According to DFT (r2SCAN), CsRh3Bi5 (space group P6/mmm) has a D<sub>calc</sub> of 8.82 g/cm^3, a formation energy ΔE<sub>cp</sub> relative to the most competing phases of 58 meV per atom, a cohesion energy of 3.38 eV per atom and a N(E<sub>F</sub>) of 0.65 per eV per atom.
At the DFT (r2SCAN) level, NaCuCO<sub>3</sub> (space group P2<sub>1</sub>/m, no. 11) shows a D<sub>calc</sub> of 3.55 g/cm^3, a formation energy ΔE<sub>cp</sub> relative to the most competing phases of 18 meV per atom and a cohesion energy of 4.95 eV per atom.
According to DFT (r2SCAN), KPt<sub>2</sub>Si<sub>2</sub> (space group P4/nmm, no. 129) has a D<sub>calc</sub> of 8.77 g/cm^3, a formation energy ΔE<sub>cp</sub> relative to the most competing phases of 133 meV per atom, a cohesion energy of 4.86 eV per atom and a N(E<sub>F</sub>) of 0.48 per eV per atom.
At the DFT (r2SCAN) level, OsB<sub>2</sub> (space group R-3m, no. 166) shows a D<sub>calc</sub> of 13.02 g/cm^3, a cohesion energy of 6.98 eV per atom and a N(E<sub>F</sub>) of 0.375 per eV per atom. Experimentally, OsB2 (orthorhombic, Pmmn) has a density of 12.83 g/cm³ (theoretical density from lattice).
At the r2SCAN+D4 level, LiAgC2 (space group P-6m2) shows a D<sub>calc</sub> of 3.59 g/cm^3 and a formation energy ΔE<sub>cp</sub> relative to the most competing phases of 446 meV per atom.
According to DFT (r2SCAN), Ti4RhC3 (space group R-3m) has a D<sub>calc</sub> of 5.99 g/cm^3, a formation energy ΔE<sub>cp</sub> relative to the most competing phases of 34 meV per atom, a cohesion energy of 6.80 eV per atom and a N(E<sub>F</sub>) of 0.23 per eV per atom.
According to DFT (r2SCAN), ThTc<sub>2</sub>Si<sub>2</sub> (space group I4/mmm, no. 139) has a D<sub>calc</sub> of 9.04 g/cm^3, a cohesion energy of 6.25 eV per atom and a N(E<sub>F</sub>) of 0.92 per eV per atom.
At the DFT (r2SCAN) level, HoScB<sub>4</sub> (space group P6/mmm, no. 191) shows a D<sub>calc</sub> of 6.41 g/cm^3, a formation energy ΔE<sub>cp</sub> relative to the most competing phases of 11 meV per atom and a N(E<sub>F</sub>) of 0.29 per eV per atom.
At the rev-vdW-DF2 level, monoclinic InSe (space group C2/m) shows a D<sub>calc</sub> of 6.02 g/cm^3 and a formation energy ΔE<sub>cp</sub> relative to the most competing phases of 5 meV per atom. As measured, InSe (phase not stated) has a density of 5560 kg/m³.
According to DFT (PBEsol), Ga<sub>2</sub>SnO<sub>4</sub> (space group Ama2, no. 40) has a D<sub>calc</sub> of 5.16 g/cm^3.
According to r2SCAN+rVV10, CsTaS<sub>3</sub> (space group P6<sub>3</sub>mc, no. 186) has a D<sub>calc</sub> of 4.96 g/cm^3, a formation energy ΔE<sub>cp</sub> relative to the most competing phases of 13 meV per atom and a cohesion energy of 5.03 eV per atom.
At the DFT (r2SCAN) level, Zr2Tc (space group Cmcm) shows a D<sub>calc</sub> of 7.92 g/cm^3, a formation energy ΔE<sub>cp</sub> relative to the most competing phases of -7 meV per atom, a cohesion energy of 6.19 eV per atom and a N(E<sub>F</sub>) of 0.67 per eV per atom.
According to DFT (r2SCAN), AgCd2IO6 (space group R3) has a D<sub>calc</sub> of 6.85 g/cm^3, a formation energy ΔE<sub>cp</sub> relative to the most competing phases of 5 meV per atom and a cohesion energy of 3.06 eV per atom.
According to r2SCAN+rVV10, CaMn<sub>2</sub>Bi<sub>2</sub> (space group P-3m1, no. 164) has a D<sub>calc</sub> of 6.82 g/cm^3, a formation energy ΔE<sub>cp</sub> relative to the most competing phases of 8 meV per atom and a cohesion energy of 3.25 eV per atom.
According to DFT (r2SCAN), NaWO<sub>2</sub>N (space group P4mm, no. 99) has a D<sub>calc</sub> of 6.69 g/cm^3 and a cohesion energy of 5.60 eV per atom.
According to DFT (r2SCAN), ThMg2 (space group P63/mmc) has a D<sub>calc</sub> of 5.94 g/cm^3, a formation energy ΔE<sub>cp</sub> relative to the most competing phases of 8 meV per atom, a cohesion energy of 3.12 eV per atom and a N(E<sub>F</sub>) of 0.87 per eV per atom.